formula & space group & functional & result \\
\hline
K₅GaI₆ & C2/m & r2SCAN+rVV10 & average Bader volume per K atom 22.7 Å^3; average Bader volume per Ga atom 26.7 Å^3; average Bader volume per I atom 59.9 Å^3 \\
calcium thiosilicate & P2₁ & DFT (r2SCAN) & average Bader volume per Ca atom 13.8 Å^3; average Bader volume per Si atom 5.4 Å^3; average Bader volume per S atom 31.0 Å^3 \\
C8H14B2F8N2 & P21/c & r2SCAN+rVV10 & average Bader volume per C atom 8.7 Å^3; average Bader volume per H atom 5.8 Å^3; average Bader volume per B atom 1.0 Å^3; average Bader volume per N atom 9.9 Å^3; average Bader volume per F atom 15.7 Å^3 \\
LuPtIn & P6̄2m & DFT (r2SCAN) & average Bader volume per Lu atom 14.8 Å^3; average Bader volume per Pt atom 27.0 Å^3; average Bader volume per In atom 20.5 Å^3 \\
Pb₂TeSe & R3̄m & r2SCAN+rVV10 & average Bader volume per Pb atom 26.6 Å^3; average Bader volume per Te atom 39.8 Å^3; average Bader volume per Se atom 32.7 Å^3 \\
amidopyrine & Cc & r2SCAN+rVV10 & average Bader volume per C atom 7.9 Å^3; average Bader volume per H atom 6.3 Å^3; average Bader volume per O atom 12.0 Å^3; average Bader volume per N atom 19.1 Å^3 \\
YbS2 & P-1 & DFT (r2SCAN) & average Bader volume per Yb atom 15.1 Å^3; average Bader volume per S atom 24.3 Å^3 \\
Na₂Bi₄O₇ & C2/c & DFT (r2SCAN) & average Bader volume per Na atom 8.9 Å^3; average Bader volume per Bi atom 27.4 Å^3; average Bader volume per O atom 16.8 Å^3 \\